First-principles data

Within PBE, ordered HgSe0.25Te0.75 (P-43m) is found to have a unit cell dimension a of 6.562 Å, a density of 7.429 g/cm^3, a mean nearest-neighbour distance of 2.800 Å, a shortest Se–neighbor distance in the first coordination shell of 2.758 Å and a longest center-to-vertex distance in the Se coordination polyhedron of 2.758 Å. Experimentally, FeSi (P213) has a = 4.483 Å (B20) and a density of 6.16 g/cm³ (X-ray). Within PBEsol, epsilon-FeSi (P213) is found to have a unit cell dimension a of 4.406 Å, a density of 6.518 g/cm^3, a mean nearest-neighbour distance of 2.260 Å and a shortest Fe–X distance (X any atom) of 2.260 Å. Al8 Co3 Cu3 Pt2 (Pmm2) ((001) in-plane biaxial strain of +2.4%) was studied in PBEsol, where its unit cell dimension a equals 2.979 Å, its b lattice parameter equals 6.053 Å, its unit-cell edge length c equals 11.40 Å, its density equals 7.865 g/cm^3, its mean nearest-neighbour distance equals 2.526 Å and its shortest Pt–neighbor distance in the first coordination shell equals 2.605 Å. In experiments on unstrained Hf0.5Ti0.5O2 (Pbcn), the density is 7.21 g/cm³. Within PBEsol, ordered Hf0.5Ti0.5O2 (I41md) ((001) in-plane biaxial strain of +1.5%) is found to have a unit cell dimension a of 6.782 Å, a unit-cell edge length c of 6.111 Å, a density of 6.862 g/cm^3, a mean nearest-neighbour distance of 1.973 Å, a shortest Ti–neighbor distance in the first coordination shell of 1.948 Å and a longest center-to-vertex distance in the Ti coordination polyhedron of 2.066 Å.